{"formula": "monoclinic HfO2", "sg": "P2_1/c", "case": "Li-La pair (Li_i–La_Hf), charge +1, spin 1/2, about C1 symmetry, nucleus: Hf with 7 O at 2.03 to 2.73 Å and 1 Li at 2.58 Å, 2.73 Å from the atom with the most spin", "xc": "HSE06", "remark": "the isotropic part lacks core polarization", "smallest-magnitude principal value of the ¹⁷⁷Hf hyperfine tensor [MHz]": -13.1, "¹⁷⁷Hf HFC principal value A_ii (second largest in magnitude) [MHz]": -13.5, "¹⁷⁷Hf principal hyperfine coupling constant (largest in magnitude) [MHz]": -14.6}